{"formula": "film of Na2O (111) [Fm-3m] on Ba2NF (0001) [R-3m]", "xc": "r²SCAN+rVV10 with HSE06 band edges", "VBO (Na2O relative to Ba2NF) [eV]": -1.64, "CBO (Na2O relative to Ba2NF) [eV]": 0.116}
{"formula": "film of AlSb (110) [F-43m] on CsF (100) [Fm-3m]", "xc": "r²SCAN+rVV10 with HSE06 band edges", "VBO (AlSb relative to CsF) [eV]": 1.84, "CBO (AlSb relative to CsF) [eV]": -3.95}